Computed values

the aqueous equilibrium [WOF5]⁻ + H2O ⇌ [WOF5(OH)]²⁻ + H⁺ by PBE0-D3(BJ)/SMD//B3LYP-D4 with no outer waters and a literature proton hydration energy (remark: the same calculation in ωB97M-V/SMD missed its lab check; the method's mean absolute error on like measurements is 4.1 log units) -> pKa at 25 °C 14.5
*SiSiSi → *Si₂ + *Si over Mo(321) by optB88-vdW//rev-vdW-DF2 (remark: the same calculation in rev-vdW-DF2 missed its lab check; an adsorbate's atoms are at most weakly bonded to each other) -> activation barrier from the adsorbed reactant 0.33 eV